When the reaction O-H* + Si3H8 → O-SiH2(SiH3)* + SiH4 (first ligand exchange) on amorphous SiO2 surface with 4.1 OH groups per square nanometer (periodic cell with a 1.45 nm² cross section) is calculated with transition-state theory on HSE06-D3(BJ)//r2SCAN+rVV10 (remark: r2SCAN+rVV10 missed its lab check on barriers; one patch of a glass that a learned potential made), the log10(k/s⁻¹) from the adsorbed state at 300 °C is -4.3 and the log10(k/s⁻¹) from the adsorbed state at 400 °C is -1.9. We ran transition-state theory on HSE06-D3(BJ)//r2SCAN+rVV10 on the reaction C2H2(g) → C2H2* (addition to dangling bonds; one C atom bonds to each site) at the two atoms of one dimer (bare Ge and bare Ge) on otherwise Cl-covered Ge(001)-2×1 (2.56 nm² cell) (remark: r2SCAN+rVV10 missed its lab check on barriers) and found that its log10(k/s⁻¹) from the adsorbed state at 300 °C is 9.4, its log10(k/s⁻¹) from the adsorbed state at 400 °C is 9.8 and its log10(k/s⁻¹) from the adsorbed state at 500 °C is 10.1. When the etch step (*N)2(*NH)SiH + HF(g) + H2O(g) → (*N)2SiHF···*NH2 + H2O(g) (HF adding across the Si-N back bond (to *NH), with H2O as the proton's relay) on β-Si3N4(0001) with 6.0 Si-H and 6.0 NH per nm² (1.50 nm² cell) is calculated with transition-state theory on rev-vdW-DF2//r2SCAN+rVV10 (remark: r2SCAN+rVV10 missed its lab check on barriers; a lower path may exist), the log10(k/s⁻¹) for barrier crossing from the adsorbed state at 25 °C is -5.2, the log10(k/s⁻¹) for barrier crossing from the adsorbed state at 250 °C is 1.7 and the log10(k/s⁻¹) for barrier crossing from the adsorbed state at 600 °C is 5.3. When the reaction O-H* + Si2Cl6 → O-Si(SiCl3)Cl2* + HCl (first ligand exchange; SiCl3 = trichlorosilyl) on Si(100)-(2×1), with one OH and one H on each dimer, and every OH on the same side of the row (1.18 nm² cell) is calculated with transition-state theory on HSE06-D3(BJ)//r2SCAN+rVV10 with a ωB97M-V cluster correction (remark: r2SCAN+rVV10 missed its lab check on barriers; a higher saddle may lie on the way; a lower path may exist), the log10(k/s⁻¹) from the adsorbed state at 300 °C is 7.5 and the log10(k/s⁻¹) from the adsorbed state at 400 °C is 8.2.